First-principles data

formula; space group; system; theory; result; expt.
Nb; Im-3m; -; GGA-PBEsol; "average DOS within approximately ±0.2 eV of the Fermi level 1.490 states/eV per atom; Fermi velocity averaged over the Fermi surface 5.674 10⁵ m/s; G_VRH 25.30 GPa; Young's modulus E in the Hill approximation 72.56 GPa; elastic tensor component C11 257.5 GPa; elastic tensor component C12 146.0 GPa"; shear modulus 38 GPa (annealed), Young's modulus 103 GPa, C11 247 GPa (single crystal, 300 K), C12 132 GPa (single crystal, 298 K)
rock-salt scandium monosulfide; -; uniaxial strain ε = +0.75% along [110]; GGA-PBE; "average DOS within approximately ±0.2 eV of the Fermi level 0.545 states/eV per atom; Fermi velocity averaged over the Fermi surface 7.079 10⁵ m/s; Drude plasma energy ħω_p averaged over directions 6.490 eV; ⟨ρλ⟩ (orientational average) 8.739 10⁻¹⁶ Ω m²; energy difference ΔE with respect to the unstrained lattice 0.335 meV atom⁻¹; uniaxial normal stress (compression negative) 0.846 GPa"; -
AgCu₂Ni; P4/mmm, No. 123; -; DFT-LDA; average DOS within approximately ±0.2 eV of the Fermi level 0.491 states/eV per atom; -
GeTaW; P3m1, No. 156; -; GGA-PBEsol; "average DOS within approximately ±0.2 eV of the Fermi level 0.576 states/eV per atom; Fermi velocity averaged over the Fermi surface 4.507 10⁵ m/s; G_VRH 64.92 GPa; Young's modulus E in the Hill approximation 173.8 GPa; elastic tensor component C11 251.7 GPa; elastic tensor component C12 110.9 GPa"; -
rubidium (Rb); Im3̄m, No. 229; (001)-plane biaxial strain: +1.6%, cell clamped out of plane; PBE+SOC; "average DOS within approximately ±0.2 eV of the Fermi level 0.750 states/eV per atom; Fermi velocity averaged over the Fermi surface 8.300 10⁵ m/s; Drude plasma energy ħω_p averaged over directions 4.335 eV; ħω_p,ab 4.336 eV; c-axis unscreened plasma energy 4.333 eV; ⟨ρλ⟩ (orientational average) 22.85 10⁻¹⁶ Ω m²"; unstrained Rb (Im-3m): plasma energy 3.65 eV (from optical plasma edge, core polarisation neglected)
4H-silver; P6₃/mmc, No. 194; P63/mmc symmetry prior to optimization; PBE+D3(BJ); "average DOS within approximately ±0.2 eV of the Fermi level 0.270 states/eV per atom; ΔE vs. FCC 3.56 meV atom⁻¹"; -
CTaTi; P3m1, No. 156; keeping the TiWC lattice; r²SCAN; "average DOS within approximately ±0.2 eV of the Fermi level 0.791 states/eV per atom; Fermi velocity averaged over the Fermi surface 3.170 10⁵ m/s; Drude plasma energy ħω_p averaged over directions 4.646 eV; ħω_p,ab 4.676 eV; c-axis unscreened plasma energy 4.583 eV; ⟨ρλ⟩ (orientational average) 8.220 10⁻¹⁶ Ω m²"; -
CuRhTi₂; P4/mmm, No. 123; keeping the RhCuAl₂ lattice; DFT-LDA; average DOS within approximately ±0.2 eV of the Fermi level 1.090 states/eV per atom; -